First-principles data

At the SevenNet-0 (machine-learned potential) level, K3NaSe2 [P-4m2] (remark: without LO-TO splitting) shows a highest zone-center phonon frequency of 150 cm-1.

At the DFT-r2SCAN level, Sc2S3 [P21/m] (remark: without LO-TO splitting) shows a highest zone-center phonon frequency of 386 cm-1.